Relaxed structures from a DFT study of Si on Al's site at the Al core of the 30° Shockley partial in AlAs (F-43m)

They can include metastable forms and reference structures, such as a clean host or a free molecule. Learned potentials proposed many of the starting structures, and made any amorphous part.

The defect in the dipole's cell (Al287As288Si, charge +1), relaxed in r2SCAN:
576
Lattice="21.4726 -19.6914 0.9582 20.3661 19.6914 -0.876 0 0 16.0645" pbc="T T T"
As 12.513 9.42 -0.38
Al 14.851 10.229 -0.257
Al 28.769 10.234 -0.316
As 17.216 6.143 -0.208
As 24.183 6.133 -0.18
Al 26.492 6.95 -0.237
Al 19.541 6.952 -0.176
As 19.514 9.41 -0.189
As 26.464 9.404 -0.237
Al 21.834 10.224 -0.184
As 14.879 12.695 -0.232
Al 17.213 13.507 -0.155
Al 24.149 13.499 -0.178
As 21.835 12.682 -0.147
As 17.279 15.969 -0.067
As 24.171 15.957 -0.1
Al 15.239 0.416 0.036
Al 19.613 16.805 -0.042
As 12.994 -0.461 0.125
Al 26.913 -2.864 0.218
Al 13.017 -2.924 0.28
As 31.675 -3.597 0.363
Al 10.745 -6.309 0.465
Al 31.669 -6.092 0.472
As 10.78 -3.898 0.47
As 8.403 -7.017 0.592
Al 6.104 -2.902 0.71
Al 34.011 -2.835 0.835
As 6.149 -0.429 0.85
Al 3.91 0.444 0.957
As 41.276 -0.422 1.063
Al 38.981 0.416 1.126
As 4.236 2.887 1.207
As 34.155 -0.347 1.291
Al 6.597 3.687 1.272
As 6.654 6.148 1.372
Al 34.563 3.733 1.488
As 34.574 6.181 1.516
Al 9 6.935 1.552
Al 11.348 10.262 1.606
As 11.44 2.819 1.663
As 32.228 2.969 1.667
As 13.706 6.14 1.706
Al 29.949 7.008 1.651
As 29.94 9.451 1.674
As 9.597 -0.615 1.755
Al 13.763 3.68 1.781
Al 27.705 3.695 1.822
As 20.705 6.134 1.84
As 27.657 6.15 1.767
Al 23.021 6.95 1.829
Al 16.038 6.955 1.787
As 16.022 9.416 1.763
As 22.992 9.406 1.82
Al 18.351 10.228 1.818
Al 25.306 10.22 1.78
As 25.299 12.675 1.813
As 30.156 -0.372 1.933
As 18.456 2.862 1.888
As 25.412 2.861 1.888
Al 20.773 3.678 1.899
As 18.366 12.689 1.855
Al 20.69 13.509 1.872
Al 23.061 16.804 1.936
As 23.257 -0.422 2.033
Al 25.558 0.407 1.995
As 20.741 15.969 1.959
As 16.306 -0.415 2.099
Al 11.787 0.404 2.053
Al 18.609 0.409 2.051
As 18.763 -16.814 2.209
Al 21.081 -15.983 2.17
As 21.146 -13.523 2.247
Al 21.14 -6.15 2.249
As 21.082 -3.692 2.178
Al 16.439 -2.872 2.209
Al 23.398 -2.876 2.18
Al 16.525 -12.698 2.31
Al 23.471 -12.703 2.255
As 16.528 -10.242 2.333
As 23.497 -10.24 2.282
Al 18.844 -9.424 2.286
Al 25.825 -9.424 2.324
As 18.823 -6.967 2.268
As 25.824 -6.958 2.295
As 14.141 -3.707 2.308
As 28.12 -3.659 2.27
Al 30.454 -2.829 2.322
Si 32.23 0.69 2.344
Al 14.182 -6.166 2.35
Al 28.153 -6.133 2.364
Al 9.565 -3.016 2.396
As 30.497 -10.276 2.466
Al 11.895 -9.451 2.464
As 11.882 -7.004 2.496
As 32.843 -6.946 2.509
Al 7.241 -6.208 2.612
Al 35.187 -6.16 2.721
As 7.255 -3.757 2.668
Al 7.5 0.415 2.736
As 35.243 -3.691 2.807
Al 37.603 -2.892 2.907
As 2.84 -0.423 2.974
Al 0.55 0.421 3.033
As 37.823 -0.435 3.11
Al 35.545 0.393 3.244
As 7.818 2.825 3.265
As 35.681 2.864 3.458
Al 33.436 7.001 3.544
Al 10.188 3.592 3.605
As 10.182 6.076 3.589
As 12.513 9.417 3.638
Al 31.107 3.843 3.692
As 31.104 6.263 3.655
Al 12.511 6.94 3.692
Al 28.779 10.244 3.698
As 14.942 2.857 3.829
As 28.864 2.876 3.825
As 17.21 6.134 3.81
As 24.188 6.138 3.835
Al 19.536 6.949 3.842
Al 26.495 6.964 3.781
As 19.515 9.409 3.828
As 26.47 9.418 3.779
Al 14.848 10.235 3.76
Al 21.836 10.227 3.833
As 14.869 12.703 3.786
Al 24.164 13.509 3.838
As 21.944 2.858 3.916
Al 17.274 3.676 3.879
Al 24.247 3.682 3.891
As 21.847 12.688 3.869
Al 17.205 13.509 3.865
As 24.218 15.974 3.914
As 26.688 -0.423 4.034
Al 22.094 0.404 4.031
Al 28.969 0.41 3.973
As 17.259 15.971 3.961
Al 19.592 16.802 3.978
As 19.797 -0.419 4.051
Al 15.084 0.409 4.075
As 22.223 -16.81 4.172
Al 17.621 -15.985 4.234
Al 24.555 -15.981 4.181
As 17.609 -3.696 4.212
As 24.58 -3.695 4.21
Al 19.915 -2.874 4.178
Al 26.9 -2.87 4.248
As 12.747 -0.428 4.189
As 17.672 -13.524 4.303
As 24.628 -13.521 4.266
Al 19.989 -12.702 4.263
Al 26.962 -12.707 4.329
As 20.004 -10.242 4.291
As 26.998 -10.24 4.345
Al 22.326 -9.424 4.286
As 15.356 -6.975 4.342
As 22.31 -6.965 4.265
Al 17.664 -6.152 4.277
Al 24.635 -6.153 4.289
Al 12.958 -2.883 4.3
As 13.07 -10.252 4.441
Al 15.378 -9.428 4.352
Al 29.332 -9.425 4.449
As 29.348 -6.944 4.396
As 31.72 -3.597 4.386
Al 10.69 -6.149 4.489
Al 31.68 -6.093 4.486
As 10.646 -3.658 4.501
As 8.396 -6.995 4.607
Al 6.175 -2.9 4.723
Al 34.094 -2.866 4.829
As 6.435 -0.433 4.817
Al 4.094 0.413 4.944
Al 32.303 0.669 4.896
As 41.211 -0.424 5.094
As 34.416 -0.447 5.25
Al 38.919 0.415 5.168
As 4.266 2.87 5.214
Al 6.614 3.676 5.271
As 6.663 6.141 5.376
Al 34.577 3.768 5.48
As 34.595 6.21 5.533
As 32.284 2.995 5.63
Al 9.004 6.935 5.561
Al 11.347 10.264 5.622
As 11.395 2.789 5.704
As 13.694 6.121 5.726
Al 29.946 7.016 5.689
As 29.938 9.457 5.694
Al 13.739 3.655 5.808
Al 27.695 3.7 5.825
As 27.654 6.155 5.782
Al 16.029 6.946 5.803
Al 23.023 6.948 5.845
As 16.018 9.41 5.777
As 22.991 9.404 5.837
Al 18.348 10.224 5.833
Al 25.305 10.216 5.799
As 25.294 12.67 5.836
As 30.29 -0.362 5.926
As 18.462 2.862 5.902
As 25.403 2.861 5.903
Al 20.777 3.678 5.915
As 20.707 6.134 5.855
As 18.367 12.686 5.868
Al 20.69 13.508 5.884
Al 23.065 16.808 5.937
Al 18.623 0.409 6.035
Al 25.53 0.406 6.032
As 20.745 15.969 5.965
As 16.326 -0.421 6.052
As 23.236 -0.424 6.06
As 18.749 -16.815 6.23
Al 21.069 -15.983 6.19
As 21.079 -3.692 6.201
Al 16.44 -2.877 6.208
Al 23.394 -2.877 6.2
As 21.141 -13.523 6.264
Al 16.539 -12.682 6.327
Al 23.464 -12.698 6.272
As 23.494 -10.237 6.298
Al 18.85 -9.418 6.305
Al 25.823 -9.423 6.343
As 18.824 -6.962 6.29
As 25.824 -6.958 6.311
Al 14.187 -6.171 6.35
Al 21.141 -6.149 6.269
As 14.142 -3.714 6.285
As 28.129 -3.665 6.282
Al 30.457 -2.804 6.315
Al 11.656 0.39 6.272
As 16.535 -10.229 6.355
Al 11.895 -9.454 6.449
As 11.884 -7.009 6.442
Al 28.154 -6.134 6.381
As 30.497 -10.277 6.479
As 32.84 -6.947 6.529
Al 7.236 -6.219 6.641
Al 9.537 -3.013 6.634
As 7.232 -3.773 6.723
Al 35.182 -6.161 6.752
As 35.231 -3.697 6.859
Al 37.582 -2.879 6.938
As 2.868 -0.416 6.92
Al 0.57 0.42 7.003
Al 7.366 0.439 6.961
As 37.754 -0.417 7.169
As 9.539 -0.606 7.257
Al 35.459 0.446 7.309
As 7.779 2.859 7.303
As 35.662 2.9 7.475
Al 10.165 3.61 7.635
As 10.172 6.089 7.608
Al 33.428 7.009 7.559
Al 31.116 3.751 7.662
As 31.117 6.201 7.661
Al 12.507 6.943 7.708
As 12.513 9.419 7.654
Al 28.77 10.233 7.718
As 14.965 2.86 7.842
As 28.85 2.886 7.824
As 17.216 6.144 7.825
Al 26.493 6.951 7.802
As 19.513 9.411 7.845
As 26.465 9.405 7.797
Al 14.85 10.23 7.776
As 14.877 12.694 7.803
Al 29.035 0.442 7.9
As 21.943 2.855 7.936
Al 17.285 3.688 7.892
Al 24.25 3.677 7.912
As 24.184 6.133 7.854
Al 19.541 6.953 7.858
Al 21.834 10.224 7.85
As 21.834 12.683 7.887
Al 17.21 13.51 7.878
Al 24.149 13.499 7.856
As 24.17 15.957 7.934
As 26.738 -0.412 8.022
As 17.274 15.971 7.97
Al 19.608 16.806 7.991
As 19.761 -0.416 8.075
Al 15.24 0.417 8.069
Al 22.069 0.4 8.056
As 22.229 -16.812 8.18
Al 24.561 -15.985 8.185
As 17.592 -3.689 8.23
As 24.587 -3.691 8.224
Al 19.902 -2.871 8.195
As 12.995 -0.46 8.158
Al 17.611 -15.983 8.256
As 17.673 -13.522 8.321
As 24.63 -13.525 8.273
Al 19.989 -12.701 8.282
Al 26.966 -12.719 8.339
As 20.007 -10.242 8.308
Al 22.327 -9.424 8.304
As 22.314 -6.965 8.281
Al 24.637 -6.15 8.304
Al 17.653 -6.147 8.295
Al 13.017 -2.924 8.312
Al 26.908 -2.863 8.253
As 26.997 -10.251 8.359
Al 15.367 -9.422 8.37
As 15.34 -6.966 8.362
As 29.343 -6.953 8.413
As 31.694 -3.598 8.398
As 13.051 -10.229 8.458
Al 29.33 -9.431 8.464
Al 10.746 -6.309 8.497
Al 31.67 -6.087 8.503
As 10.78 -3.898 8.502
As 8.404 -7.017 8.625
Al 6.103 -2.903 8.745
Al 34.048 -2.823 8.859
As 6.147 -0.429 8.884
Al 3.907 0.443 8.992
As 41.27 -0.421 9.096
Al 38.971 0.412 9.162
As 4.235 2.886 9.241
As 34.213 -0.379 9.259
Al 6.595 3.686 9.305
As 6.653 6.147 9.405
Al 34.545 3.756 9.512
As 34.588 6.202 9.546
Al 8.999 6.934 9.585
Al 11.345 10.264 9.639
As 11.44 2.819 9.695
As 32.24 3.018 9.659
As 13.706 6.14 9.739
Al 29.957 7.002 9.687
As 29.942 9.447 9.706
As 9.597 -0.616 9.789
Al 13.763 3.681 9.814
As 27.664 6.143 9.799
Al 16.037 6.957 9.82
As 16.02 9.418 9.798
Al 25.308 10.219 9.814
As 25.3 12.674 9.846
As 30.084 -0.432 9.934
As 18.457 2.862 9.922
As 25.42 2.858 9.921
Al 20.775 3.677 9.933
Al 27.719 3.684 9.858
As 20.707 6.133 9.873
Al 23.023 6.948 9.864
As 22.993 9.405 9.853
Al 18.349 10.23 9.851
As 18.363 12.692 9.889
Al 20.687 13.51 9.905
Al 25.564 0.403 10.029
As 20.737 15.971 9.993
Al 23.057 16.804 9.969
As 16.309 -0.414 10.132
As 23.26 -0.422 10.065
Al 11.787 0.404 10.085
Al 18.613 0.409 10.085
As 18.756 -16.817 10.242
Al 21.074 -15.986 10.203
As 21.081 -3.691 10.21
Al 16.441 -2.871 10.241
Al 23.397 -2.876 10.212
As 21.144 -13.526 10.28
Al 16.531 -12.686 10.341
Al 23.468 -12.708 10.287
As 23.492 -10.247 10.314
Al 18.848 -9.419 10.318
As 18.825 -6.963 10.3
As 25.812 -6.972 10.327
Al 21.141 -6.148 10.281
As 14.142 -3.706 10.34
As 28.098 -3.692 10.299
Al 30.419 -2.835 10.331
Al 32.213 0.666 10.321
As 16.534 -10.232 10.365
Al 25.819 -9.433 10.356
Al 14.183 -6.165 10.383
Al 28.139 -6.151 10.395
Al 9.566 -3.017 10.429
As 30.495 -10.278 10.498
Al 11.896 -9.45 10.497
As 11.882 -7.003 10.529
As 32.839 -6.946 10.542
Al 7.243 -6.211 10.646
As 7.256 -3.759 10.701
Al 35.183 -6.16 10.759
As 35.239 -3.698 10.849
Al 7.5 0.415 10.769
Al 37.593 -2.886 10.944
As 2.833 -0.422 11.008
Al 0.539 0.419 11.069
As 37.813 -0.431 11.151
Al 35.517 0.376 11.25
As 7.818 2.825 11.298
As 35.664 2.857 11.478
Al 10.188 3.592 11.637
As 10.181 6.077 11.622
Al 33.434 7 11.572
Al 31.14 3.824 11.699
As 31.106 6.254 11.694
Al 12.51 6.941 11.724
As 12.512 9.419 11.671
Al 28.784 10.235 11.734
As 17.211 6.134 11.842
Al 26.503 6.959 11.811
As 26.473 9.414 11.811
Al 14.846 10.237 11.795
As 14.865 12.705 11.825
As 14.943 2.857 11.861
As 21.949 2.857 11.949
As 28.888 2.858 11.851
Al 17.275 3.676 11.911
Al 24.255 3.677 11.923
As 24.194 6.134 11.868
Al 19.537 6.949 11.874
As 19.515 9.409 11.859
Al 21.836 10.227 11.865
As 21.847 12.688 11.9
Al 17.201 13.512 11.899
Al 24.164 13.509 11.87
As 24.218 15.974 11.945
Al 28.988 0.382 11.978
As 17.252 15.974 11.998
Al 19.586 16.804 12.014
As 19.803 -0.418 12.086
As 26.691 -0.425 12.072
Al 15.085 0.409 12.107
Al 22.103 0.403 12.066
As 22.218 -16.812 12.206
Al 24.55 -15.983 12.214
As 17.611 -3.695 12.245
As 24.575 -3.699 12.242
Al 19.917 -2.873 12.211
As 12.748 -0.429 12.222
Al 17.601 -15.992 12.264
As 17.67 -13.529 12.333
As 24.626 -13.524 12.299
Al 19.986 -12.705 12.295
As 20.002 -10.244 12.323
Al 22.323 -9.427 12.319
As 22.307 -6.968 12.298
Al 17.665 -6.151 12.31
Al 24.631 -6.156 12.32
Al 12.958 -2.884 12.333
Al 26.894 -2.873 12.271
Al 26.96 -12.709 12.362
As 26.995 -10.244 12.377
Al 15.378 -9.426 12.385
As 15.357 -6.974 12.375
As 29.345 -6.95 12.427
As 31.704 -3.591 12.407
As 13.072 -10.251 12.474
Al 29.33 -9.427 12.482
Al 10.691 -6.151 12.522
Al 31.673 -6.083 12.515
As 10.646 -3.66 12.534
As 8.398 -7.002 12.642
Al 6.175 -2.9 12.754
As 6.434 -0.434 12.848
Al 34.079 -2.856 12.86
Al 32.278 0.663 12.906
Al 4.093 0.413 12.975
As 41.198 -0.423 13.134
Al 38.9 0.413 13.209
As 4.266 2.87 13.246
As 34.41 -0.445 13.292
Al 6.614 3.677 13.303
As 6.663 6.141 13.409
Al 34.566 3.763 13.503
As 34.596 6.206 13.562
Al 9.004 6.935 13.594
As 11.395 2.789 13.736
As 32.283 2.99 13.676
Al 29.956 6.999 13.726
As 29.942 9.445 13.734
Al 11.346 10.267 13.654
Al 13.739 3.655 13.84
Al 27.708 3.691 13.836
As 13.694 6.121 13.758
As 27.66 6.147 13.814
Al 16.029 6.945 13.835
As 16.018 9.408 13.809
Al 25.306 10.214 13.829
As 18.462 2.861 13.934
As 25.413 2.857 13.937
Al 20.778 3.677 13.946
As 20.708 6.133 13.886
Al 23.024 6.947 13.874
As 22.992 9.403 13.868
Al 18.349 10.224 13.864
As 18.368 12.685 13.898
As 25.295 12.668 13.867
Al 20.691 13.508 13.915
As 30.277 -0.367 13.977
As 20.747 15.969 13.996
Al 23.066 16.808 13.968
As 16.328 -0.422 14.084
As 23.248 -0.423 14.101
Al 18.625 0.408 14.066
Al 25.546 0.402 14.069
Al 21.062 -15.985 14.222
As 21.081 -3.692 14.234
Al 16.44 -2.877 14.24
Al 23.396 -2.877 14.233
As 18.739 -16.817 14.261
As 21.137 -13.525 14.297
Al 23.461 -12.7 14.305
As 23.492 -10.239 14.33
Al 18.849 -9.418 14.337
As 18.824 -6.962 14.322
As 25.82 -6.962 14.343
Al 21.141 -6.149 14.301
As 14.142 -3.716 14.317
As 28.119 -3.672 14.309
Al 30.44 -2.798 14.334
Al 11.656 0.39 14.303
Al 16.537 -12.684 14.355
As 16.535 -10.231 14.387
Al 25.821 -9.426 14.374
Al 14.187 -6.172 14.383
Al 28.149 -6.138 14.408
As 30.497 -10.277 14.512
Al 11.896 -9.458 14.482
As 11.884 -7.012 14.476
As 32.836 -6.942 14.559
Al 7.237 -6.221 14.672
Al 9.537 -3.013 14.666
Al 35.176 -6.153 14.79
As 7.232 -3.774 14.754
As 35.216 -3.682 14.9
Al 37.573 -2.878 14.975
As 2.868 -0.415 14.951
Al 0.571 0.421 15.033
Al 7.367 0.439 14.991
As 37.73 -0.416 15.227
As 9.539 -0.607 15.288
Al 35.429 0.457 15.33
As 7.779 2.859 15.335
As 35.657 2.901 15.505
As 10.173 6.089 15.64
Al 33.429 7 15.586
Al 10.165 3.61 15.667
Al 31.116 3.725 15.682
As 31.124 6.179 15.715
Al 12.507 6.943 15.74
Al 29.05 0.457 15.923
As 14.965 2.859 15.874
As 28.844 2.893 15.86
Al 17.285 3.687 15.922
Al 24.25 3.678 15.938
As 21.943 2.855 15.967
As 19.761 -0.417 16.108
As 26.76 -0.412 16.076
Al 22.069 0.4 16.088
As 22.229 -16.811 16.211
Al 24.561 -15.984 16.217
Al 19.902 -2.872 16.228
Al 17.611 -15.984 16.289
As 24.63 -13.524 16.305
Al 19.987 -12.702 16.315
As 20.007 -10.242 16.34
Al 22.327 -9.423 16.337
As 22.316 -6.964 16.315
Al 17.652 -6.149 16.328
Al 24.639 -6.148 16.337
As 17.591 -3.691 16.263
As 24.59 -3.689 16.258
As 17.67 -13.524 16.353
Al 26.966 -12.718 16.371
As 26.997 -10.249 16.391
Al 15.366 -9.426 16.402
As 15.339 -6.969 16.394
As 29.341 -6.95 16.444
As 13.05 -10.238 16.492
Al 29.33 -9.43 16.497
